DFT results

With r²SCAN, we obtain for a Ga atom (bonded to 4 O; 3.04 Å from the defect) at interstitial H (charge -1; as a hydroxyl; nearest metals Ga at 2.2 Å, Zn at 2.4 Å, Ga at 2.4 Å, In at 2.9 Å and Ga at 3.0 Å) in InGaZnO4 (amorphous) (remark: not checked against measurements; a learned potential made the glass; metals trap two of the electrons, and in HSE06 such forms are almost never as stable as charge +1; includes a lasting rearrangement of the glass; without the cell's charged background, about 0.2 eV higher per unit of positive charge; with the core hole its sign may differ) an initial-state Ga 1s binding-energy shift (relative to its element's mean in the defect-free film) of 0.11 eV and an initial-state Ga 1s binding-energy shift (relative to the same atom without the defect) of 0.13 eV.